First-principles data

| formula | case | theory | remark | result |
|---|---|---|---|---|
| the reaction CH3C(O)CC(CH)O* + O* → CH2C(O)CC(CH)O* + OH* on Mo(110) | - | rev-vdW-DF2 | not checked against measurements | ΔE_r (each adsorbed species calculated separately) 1.13 eV |
| clean Ru(0001) | reaction RuO4 → RuO3* + O* at a full inhibitor layer of methanesulfonic acid (bound by MeSO3H → CH3SO3* + ½ H2; 5.7 per nm²), 1.57 nm² cell | r²SCAN+rVV10 | not checked against measurements; includes a rearrangement of the surface; the inhibitors move aside, over an unknown barrier | ΔE, separated reactants → adsorbed products -1.81 eV |
| hydroxylated α-quartz SiO2(0001) (9.7 geminal silanols/nm²) | etch step (*O)2SiF2 + HCl(g) + H2O(g) → (*O)SiClF2 + *OH + H2O(g) (HCl breaking the Si-O back bond, with H2O as the proton's relay), 1.44 nm² cell | r²SCAN+rVV10 | not checked against measurements | energy of reaction for infinitely separated reactants and products 0.58 eV; energy of the separated products relative to the separated reactants for the best site found 0.14 eV; energy of the adsorbed products relative to the separated reactants -0.05 eV |